DFT results

Within HSE06, GdLuGaAlO6 in P-1, triclinic (remark: the magnetic order is undecided) is found to have a magnetic moment per atom of 0.0 μB/atom.

Within r²SCAN+rVV10, MgNiAs in F-43m, cubic is found to have a magnetic moment per atom of 0.0 μB/atom.